* dichloro(tetramethylethylenediamine)cobalt adsorbed on bare Cu(111), molecular adsorbate, areal density 1.14 nm⁻²: r2SCAN+rVV10 (remark: partly dissociated, with a bond stretched by over 18%; at best metastable, as a reacted form is lower in r2SCAN+rVV10) shortest Co(adsorbate)-Cu(surface) bond length 2.43 Å, shortest Cl(adsorbate)-Cu(surface) bond length 2.47 Å, shortest N(adsorbate)-Cu(surface) bond length 2.31 Å, largest Co-N bond length change, adsorbed minus free molecule 2.487 Å, largest Co-Cl bond length change, adsorbed minus free molecule 0.101 Å, largest C-N bond length change, adsorbed minus free molecule -0.015 Å